Computed values

## NiFe<sub>3</sub>Ge<sub>4</sub> (R3, rhombohedral), (3-1-21) surface
r²SCAN results
γ<sub>surf</sub>: 1.2 J m⁻²

## LiPtSb (P63/mmc)
r²SCAN results
E<sub>form</sub>: -0.6 eV per atom